Computed values

Q: What does hybrid DFT (HSE06) give for the (100) face of Ca$_4$AsSbO (I4mm) (d$_{slab}$ = 11.4 Å) (remark: doubtful: the step to a band edge, which was taken from another method's bands, may not hold here)?
A: The vacuum work function is 3.24 eV.

Task: estimate the r2SCAN+rVV10 result for B2 WMo.
Answer: density of electronic states g(E) within roughly 0.2 eV on either side of the Fermi level 0.479 states/eV per atom and ⟨v$_F$⟩ 6.596 10⁵ m/s